DFT results

Na2Nb2O3Se3 [R3, rhombohedral], at the lattice parameters of Na2Nb2O3S3; DFT (PBE); average nearest-neighbor distance ⟨d_NN⟩: 2.204 Å; first-shell ⟨d⟩ at the Se site: 2.407 Å
Zn3In2S6 [P3m1, trigonal], +2.25% axial strain along [1-100] at fixed cross-section; r2SCAN+D3(BJ); average nearest-neighbor distance ⟨d_NN⟩: 2.379 Å; smallest first-neighbour distance of indium: 2.450 Å; longest In bond length in the first coordination shell: 2.711 Å
NbMo2ReS8, sheet, +2% biaxial strain in its plane; DFT (PBEsol); average nearest-neighbor distance ⟨d_NN⟩: 2.402 Å; separation of the outermost nuclei along the surface normal: 3.146 Å; smallest first-neighbour distance of molybdenum: 2.397 Å; longest Mo bond length in the first coordination shell: 2.417 Å
tungsten diphosphide [C2/m, monoclinic], +2.4% axial strain along [001] at fixed cross-section; DFT (r2SCAN); average nearest-neighbor distance ⟨d_NN⟩: 2.398 Å; smallest first-neighbour distance of tungsten: 2.495 Å; longest W bond length in the first coordination shell: 3.192 Å
KCuNbN2 [P-4m2, tetragonal], +1.6% (100) biaxial strain, out-of-plane dimension fixed; DFT (PBEsol); average nearest-neighbor distance ⟨d_NN⟩: 2.224 Å; smallest first-neighbour distance of potassium: 2.899 Å; longest K bond length in the first coordination shell: 3.168 Å
Ti3W3Al2C4 [P3m1, trigonal], at the lattice parameters of Zr3W3Al2C4; DFT (PBEsol); average nearest-neighbor distance ⟨d_NN⟩: 2.276 Å; first-shell ⟨d⟩ at the Ti site: 2.201 Å
La2ScInO6 [Fm-3m, cubic], at the lattice parameters of La2ScTiO6; DFT (PBEsol); average nearest-neighbor distance ⟨d_NN⟩: 2.130 Å; ⟨d⟩ from the In site to its 6 NNs: 2.014 Å
MnFeCo2 [I-4m2, tetragonal], at the lattice parameters of MnFePt2; DFT (PBE); average nearest-neighbor distance ⟨d_NN⟩: 2.673 Å; ⟨d⟩ from the Co site to its 12 NNs: 2.732 Å
orthorhombic mercury monoxide, under +1.5% shear between [001] and [100]; PBE+D3(BJ); average nearest-neighbor distance ⟨d_NN⟩: 2.066 Å; smallest first-neighbour distance of mercury: 2.064 Å; longest Hg bond length in the first coordination shell: 2.074 Å
CoRuGeSi [Pmn2_1, orthorhombic], at the lattice parameters of CoNiGeSi; DFT-LDA; average nearest-neighbor distance ⟨d_NN⟩: 2.264 Å; ⟨d⟩ from the Ru site to its 10 NNs: 2.496 Å
copper(I) gallium oxide [R-3m, rhombohedral], at the lattice parameters of CuInO2; DFT (r2SCAN); average nearest-neighbor distance ⟨d_NN⟩: 1.970 Å; ⟨d⟩ from the Ga site to its 6 NNs: 2.144 Å
AlBN2 [P3m1, trigonal], -3.6% (0001) biaxial strain, out-of-plane dimension fixed; DFT (PBE); average nearest-neighbor distance ⟨d_NN⟩: 1.620 Å; smallest first-neighbour distance of nitrogen: 1.512 Å; longest N bond length in the first coordination shell: 1.877 Å
In2SbAsSe3Te3, sheet, on the lattice of Bi2SbAsSe3Te3; DFT (PBEsol); average nearest-neighbor distance ⟨d_NN⟩: 2.727 Å; separation of the outermost nuclei along the surface normal: 6.801 Å; ⟨d⟩ from the In site to its 6 NNs: 2.938 Å
Mg4SeTe3 [P3m1, trigonal], -1.5% (0001) biaxial strain, out-of-plane dimension fixed; DFT-LDA; average nearest-neighbor distance ⟨d_NN⟩: 2.651 Å; smallest first-neighbour distance of selenium: 2.526 Å; longest Se bond length in the first coordination shell: 2.600 Å
SnPtS4, free-standing 2D crystal, at the lattice parameters of SnPtSe4; DFT (PBEsol); average nearest-neighbor distance ⟨d_NN⟩: 2.443 Å; separation of the outermost nuclei along the surface normal: 2.648 Å; ⟨d⟩ from the S site to its 3 NNs: 2.515 Å
spinel zinc gallium oxide, +3.6% axial strain along [111] at fixed cross-section; DFT (PBEsol); average nearest-neighbor distance ⟨d_NN⟩: 2.001 Å; smallest first-neighbour distance of zinc: 1.995 Å; longest Zn bond length in the first coordination shell: 2.030 Å